Q: What does HSE06 on r2SCAN+rVV10 geometries give for Sc substituting for Zr at the 180° domain wall on (010) in ferroelectric orthorhombic (Pca2_1) ZrO<sub>2</sub> (with the tetragonal pattern kept and the polar layers in register, charge -1, defect at (0, 0, 0) of the non-polar parent's cell, one defect per 54 Å² of wall) (remark: not checked against measurements; uncorrected for its images' field, which can attract the wall)?
A: The defect energy offset between the two domains, magnitude is 0.001 eV.

Task: estimate the r2SCAN + T-matrix and Boltzmann transport result for a substitutional Ta impurity at the Ga site in α-Ga<sub>2</sub>O<sub>3</sub> in #167 (charge +2, no free-carrier scattering, 1e20 defects/cm³, averaged over directions) (remark: this method missed its lab check on dopants that give free carriers; the defect's scattering is probably a little low).
Answer: κ<sub>lat</sub> at 300 K with the defect modeled as a pure force-constant perturbation 14.8 W/(m·K)